DFT results

r²SCAN gives the Sb_Al defect in Y3Al5O12 garnet (site 16a, first coordination shell 6 × O, average site–O distance 1.92 Å) a Bader charge on Sb for defect charge state q = +2 of 3.17 e and a Bader charge on Sb for defect charge state q = 0 of 2.03 e.

r²SCAN gives the Sb_Al defect in B3 AlP a Bader charge on Sb for defect charge state q = +2 of 0.86 e, a Bader charge on Sb for defect charge state q = +1 of 0.79 e and a Bader charge on Sb for defect charge state q = 0 of 0.75 e.

r²SCAN predicts that Sb on B's site in Al7BN8 (space group Cm) (an ordered alloy) has a Bader charge on Sb for defect charge state q = +2 of 2.41 e, a Bader charge on Sb for defect charge state q = +1 of 1.91 e, a Bader charge on Sb for defect charge state q = 0 of 1.52 e and a Bader charge on Sb for defect charge state q = -2 of 0.35 e.

r²SCAN predicts that the Sb_Si defect in alpha-quartz SiO2 has a Bader charge on Sb for defect charge state q = +1 of 3.08 e, a Bader charge on Sb for defect charge state q = 0 of 2.48 e and a Bader charge on Sb for defect charge state q = -1 of 2.07 e.

r²SCAN gives the Sb_La defect in hexagonal La2O3 a Bader charge on Sb for defect charge state q = +2 of 2.97 e and a Bader charge on Sb for defect charge state q = 0 of 1.89 e.

HSE06 gives substrate-free 1L 2H-MoTe2 with one Sb adatom (remark: such sites, shapes and spins missed their lab check) a Bader net charge on antimony in charge state 0 of -0.02 e, a M_tot (spin only, q = -1) of 0.0 μ_B, a nearest-neighbour Sb–Te distance in charge state -1 of 2.62 Å, a Sb height above the top atomic layer in charge state -1 of 2.54 Å and a Bader net charge on antimony in charge state -1 of -0.24 e.

r²SCAN gives the Sb_Cd defect in zinc-blende CdS (space group F-43m, no. 216) a Bader charge on Sb for defect charge state q = +3 of 1.70 e, a Bader charge on Sb for defect charge state q = +2 of 1.42 e and a Bader charge on Sb for defect charge state q = +1 of 1.26 e.

r²SCAN predicts that the Sb_Ga defect in ordered Ga0.125Al0.875N (space group Cm, no. 8) (ordered alloy) has a Bader charge on Sb for defect charge state q = +2 of 2.41 e, a Bader charge on Sb for defect charge state q = +1 of 1.88 e, a Bader charge on Sb for defect charge state q = 0 of 1.49 e, a Bader charge on Sb for defect charge state q = -1 of 0.93 e and a Bader charge on Sb for defect charge state q = -2 of 0.33 e.

r²SCAN predicts that the Sb_Al defect in YAl3N4 (space group Cm, no. 8) (ordered alloy, Wyckoff position 2a, coordinated by 4 N at an average distance of 1.96 Å) has a Bader charge on Sb for defect charge state q = +2 of 2.23 e, a Bader charge on Sb for defect charge state q = +1 of 1.66 e, a Bader charge on Sb for defect charge state q = 0 of 1.36 e and a Bader charge on Sb for defect charge state q = -2 of 0.34 e.

r²SCAN gives Sb on Ge's site in zinc-blende GeSi (space group F-43m) a Bader charge on Sb for defect charge state q = +1 of -0.35 e.

r²SCAN gives the Sb_C defect in C (space group Fd-3m, no. 227) a Bader charge on Sb for defect charge state q = +1 of 2.08 e and a Bader charge on Sb for defect charge state q = 0 of 2.03 e.